DFT results

Formula; Space group; System; Theory; Remark; Result
gaseous TiCl3(dmp); -; name: trichloro(3-dimethylaminopropyl)titanium; ωB97M-V//ωB97X-D3(BJ); not checked against measurements; "ionisation energy (vertical) 9.42 eV; VEA 1.68 eV; EA_adiab 2.22 eV; anion vertical electron detachment energy (VEDE) 2.59 eV"
α-cristobalite SiO2(101) with 4.9 single silanols per nm²; -; "band of the bend of OH bonded to Si (the lower in wavenumber of 2 such; 2 modes per cell) at the reacting site before the step Al-O-H* + HfCl4 → Al-O-HfCl3* + HCl (earlier: AlMe3 monomer binds at O-H and loses Me as CH4, then H2O replaces the grafted group's Me with OH, releasing CH4 (twice)), 1.6 nm² cell"; r²SCAN+rVV10; less sure, as it couples to atoms that were held; weight of the assigned motion in the band 47 %
diamond-cubic Ge; -; Li–Si complex (Li(i)–Si(Ge)), at the measured lattice, charge +1, atom: Li with 9 Ge at 2.53 to 2.85 Å and 1 Si at 2.86 Å, part of the defect; r²SCAN ΔSCF; "such values missed their lab check, which had only other elements; one k-point can split like atoms by about 0.3 eV"; "ΔEB(Li 1s) relative to Li_i (q = +1) -0.02 eV; initial-state contribution to the Li 1s core-level shift relative to interstitial Li in charge state +1 -0.01 eV; core-hole screening contribution to the Li 1s binding-energy shift with respect to the lithium interstitial with charge +1 -0.01 eV"
cuprite Cu2O; -; H in an interstitial position, charge 0, D2d symmetry, local vibrational mode: the 2nd highest of 2 found about its light atoms, 2-fold degenerate; r²SCAN; "its lab check passed, but had no case like this; may lie within the host's longitudinal optical band"; "harmonic frequency ω 679 cm^-1; harmonic vibrational frequency ω calculated with the smaller number of displacements used for comparing DFT functionals 681 cm^-1"
pristine (111) facet of Pt; -; ordered monolayer of the phosphonic acid C12H27O3P (R-PO(OH)2 → RPO3H* + ½ H2, R = dodecyl), coverage 4.28 molecules nm⁻², 2 per surface cell; r²SCAN+rVV10 on rev-vdW-DF2 geometries; "this kind of calculation missed its lab check; such changes were mostly too negative"; work function shift ΔΦ on coating -2.14 eV
reaction Co(tmeda)(C2H4)Cl* → Co(tmeda)Cl* + C2H4* on Co(0001); -; tmeda: tetramethylethylenediamine; rev-vdW-DF2; "this method puts whole depositions too far uphill; a bond is so stretched that an adsorbate may be little more than its pieces; a pose with a barely broken bond is lower"; reaction energy at infinite separation of the adsorbed species -0.58 eV
amorphous In-Ga oxide (In:Ga = 1:2); -; "In atom (with a share of the trapped electrons; neighbours O at 2.14, 2.18, 2.25 and 2.31 Å; nearest metal Ga at 2.71 Å; 1.82 Å from the defect) at an O vacancy (charge 0; the missing O was bonded to 1 In and 2 Ga; nearest metals Ga at 1.7 Å, In at 1.8 Å, Ga at 2.4 Å, Ga at 3.4 Å and Ga at 3.4 Å)"; LAK on r²SCAN geometries; "such values missed their lab check, which had only other elements; a learned potential made the glass; it may ionize in a larger cell"; "¹¹⁵In nuclear quadrupole coupling constant (C_Q) -246 MHz; asymmetry parameter η of the electric field gradient tensor 0.71"
reaction Mo((CH3)3CN)2Cl2(g) + chd(g) → Mo(s) + C6H6(g) + 2 CH3C(CH2)CH3(g) + H2(g) + N2(g) + 2 HCl(g); -; chd: 1,3-cyclohexadiene; rev-vdW-DF2; this method missed its lab check, putting depositions too far uphill; "electronic energy change of the reaction, ΔE 2.75 eV; Gibbs free energy change at 200 °C for gaseous reactants and products each at 1 bar -1.25 eV; Gibbs free energy change at 300 °C for gaseous reactants and products each at 1 bar -1.96 eV; Gibbs free energy change at 400 °C for gaseous reactants and products each at 1 bar -2.67 eV"
O-site N near the a-HfO2/a-InGaZn4O7 interface; -; distance to interface 2 = 1.9 Å, in a-InGaZn4O7, nearest neighbors 1 × Ga, 1 × In, 2 × Zn; HISS; "one site in one model; one charge is only metastable; the glass itself may hold the carrier; includes a wider rearrangement of the stack; not converged with the cell's size; the same calculation in HSE06 missed its lab check"; defect level (+3/+2) above EV of a-InGaZn4O7 3.63 eV
O vacancy near the amorphous SiO2/β-Ga2O3(-201) interface; -; β-Ga2O3 side of interface 1, 1.0 Å deep, site bound to 3 Ga atoms; HSE06; "one site in one model; this method missed its lab check; includes rebonding"; 1D configuration coordinate offset ΔQ, charge states +2/0 14.3 amu^½ Å
Cu; Fm-3m, No. 225; ordered alloy with silicon at a site fraction x = 1/16 on the copper sublattice, Cu15Si, no net charge, symmetry Im-3m, stretched along [110], other stresses zero; r²SCAN; -; "length of the most stretched Cu–Si bond at 7.5% tensile strain 2.728 Å; length of the most stretched Cu–Si bond at 10% tensile strain 2.799 Å"
amorphous Ga-Zn-O with Ga:Zn = 2:1; -; "O atom (bonded to 2 Ga and 1 Zn; 2.75 Å from the defect) (the higher in coupling of 2 such) at an O vacancy (charge 0; the missing O was bonded to 3 Ga; nearest metals Ga at 1.4 Å, Ga at 1.6 Å, Ga at 2.0 Å, Zn at 3.4 Å and Ga at 3.5 Å)"; LAK on r²SCAN geometries; "such values missed their lab check; a learned potential made the glass"; ¹⁷O quadrupolar coupling constant C_Q 5.16 MHz
a free-standing (100) film of 6 cation layers cut from polar orthorhombic (Pca21) ZrO2; -; polar axis c, bare; r²SCAN+rVV10; "not checked against measurements; it may have no barrier to the lower form; only metastable"; "surface energy γ (mean of both faces) 1.8 J/m2; energy with respect to the bulk monoclinic (P21/c) phase 507.6 meV per cation; ΔE above the lowest-energy configuration found for the same film 9 meV per cation; unsigned vacuum potential jump ΔV_vac between opposite faces 0.00 eV"
amorphous GeSe2; -; reaction Ge-Se + HBr → Ge-Br + H-Se of one molecule with one Ge-Se bond, at one 2.65 Å bond picked as typical, with the attacked Ge bonded to 3 Se, and the leaving Se to 3 Ge at angles of 97° and 105° to the bond; transition-state theory on r²SCAN+rVV10; "not checked against measurements; a learned potential made the glass; the attacked bond doesn't fully break; no tunnelling or back reaction"; "common logarithm of the preexponential factor A in s⁻¹ (T = 25 °C, zero-point contribution included) 13.1; log10(k/s⁻¹) at 400 °C, with the molecule already next to the bond 5.6; base-10 logarithm of the per-bond reaction rate in s⁻¹ under equilibrium with the gas phase (p = 1 bar, T = 400 °C) -2.5; common logarithm of the preexponential factor A in s⁻¹ (T = 400 °C, zero-point contribution included) 13.0; log10(k/s⁻¹) at 900 °C, with the molecule already next to the bond 8.8; base-10 logarithm of the per-bond reaction rate in s⁻¹ under equilibrium with the gas phase (p = 1 bar, T = 900 °C) 1.2"
amorphous In-Zn-O with In:Zn = 1:1; -; "O atom (bonded to 1 In and 2 Zn; 2.98 Å from the defect) at an O vacancy (charge +2; the missing O was bonded to 2 In and 2 Zn; nearest metals In at 2.4 Å, In at 2.7 Å, Zn at 2.7 Å, Zn at 2.7 Å and Zn at 2.7 Å)"; r²SCAN; "not checked against measurements; a learned potential made the glass; without the cell's charged background, about 0.2 eV higher per unit of positive charge; with the core hole its sign may differ"; "initial-state chemical shift of the O 1s binding energy from its mean in the defect-free film 0.34 eV; initial-state O 1s core-level binding energy shift relative to the same atom in the defect-free structure 0.26 eV"
uncovered Re(0001) surface; -; reaction Ti(NMe2)4 → Ti(NMe2)3* + NMe2* (dissociative adsorption), in-plane supercell area 1.05 nm²; transition-state theory on r²SCAN+rVV10; this method missed its lab check on barriers; "log10 k (s⁻¹) for barrier crossing from the adsorbed state, 100 °C 2.3; log10 k (s⁻¹) for barrier crossing from the adsorbed state, 200 °C 4.6; log10 k (s⁻¹) for barrier crossing from the adsorbed state, 300 °C 6.1; log10 k (s⁻¹) for barrier crossing from the adsorbed state, 400 °C 7.1"
first intermediate of Si–O bond scission in SiF3-OSi(OH)3 (SiO2 cluster model) by aqueous OH⁻; -; "4 further explicit waters, etchant at 1 mol/L, associative path; at this point: adduct"; B3LYP-D4/C-PCM; -; length of the Si–O bond to the leaving group 1.621 Å
reaction Cu(acac)2* → Cu(acac)* + acac* on Al-terminated θ-CuAl2(001) precovered with 1.6 acac per nm²; -; 1.83 nm² cell, acac: acetylacetonate; harmonic transition-state theory on r²SCAN+rVV10//rev-vdW-DF2; "the same calculation in rev-vdW-DF2 missed its lab check on clean surfaces' barriers; the surface itself rearranges; the layer rearranges into a higher form than its reference, and a lower one may exist; an adsorbed state may be short-lived; it may split as it lands; the saddle has no imaginary mode on a rigid slab; the saddle is mainly another motion than the bond's breaking; may be too fast, as any rise to the separated fragments isn't counted"; "log10 k_fwd (s⁻¹) at 200 °C 9.9; log10 k_fwd (s⁻¹) at 300 °C 10.4; log10 k_fwd (s⁻¹) at 400 °C 10.8"
reactant complex of the gas-phase protolysis TaH(NH2)2Cp2 + NH3 → Ta(NH2)3Cp2 + H2; -; spin-zero state; ωB97X-D3(BJ); -; "Ta–H separation for the bond that undergoes scission in the reaction 1.77 Å; MBO of the Ta–H bond that breaks in the reaction 0.91; H–N separation for the bond that undergoes scission in the reaction 1.01 Å; MBO of the H–N bond that breaks in the reaction 0.94; Ta–N separation for the bond created by the reaction 2.31 Å; Mayer bond order of the new Ta–N bond made by the reaction 0.57"
bare hexagonal La2O3(0001); -; etch step CH2F2(g) → CH2F (on 1 La and 1 O) + F (on 3 La), with the surface's La-O formed (CH2F2 breaking its C-F bond), A_cell = 1.20 nm²; r²SCAN+rVV10; -; "vibrational zero-point correction to ΔE‡ with respect to the pre-reaction adsorption complex -0.07 eV; change in zero-point energy from the separated reactants to the transition state -0.03 eV; ZPE correction to the reactant adsorption energy 0.04 eV; ZPE correction to the reaction energy (separated reactants → product) 0.04 eV"
the gas-phase oxidative addition Ru(CH2CHCH2)2 + CH4 → RuH(CH2CHCH2)2(CH3); -; -; ωB97X-D3(BJ); a species has a lower, rearranged form; "change in entropy from reactants to products at 298 K and 1 bar -149.2 J/(mol K); zero-point vibrational energy contribution to the heat of reaction 6.3 kJ/mol"
rutile TiO2; P42/mnm, No. 136; substitutional Ir impurity at the Ti site, charge 0, spin 1/2, about C2h symmetry, nucleus: Ir with 6 O at 1.96 to 2.02 Å, part of the defect and with the most spin; r²SCAN on HSE06 geometries; -; Voronoi atomic spin population ρ 0.602 electrons
Ti interstitial in a-Al2O3; -; EF halfway between the valence and conduction band edges; DD-PBE0 on r²SCAN geometries; "not checked against measurements; a learned potential made the glass"; minimum-energy charge state q 3 e
surface step SiH3CH3(ads) → CH3(ads) + SiH3(ads) on RuSi(110) (CsCl type, Ru/Si termination) with 14.4 preadsorbed Si per nm²; -; slab cell with a surface area of 0.97 nm²; r²SCAN+rVV10//rev-vdW-DF2; "not checked against measurements; the surface itself rearranges; the layer rearranges into a higher form than its reference, and a lower one may exist"; reaction energy at infinite separation of the adsorbed species -0.39 eV